Simulation summary

r2SCAN gives Pt3In5 (I4/mmm) a V/N of 21 Å³ per atom.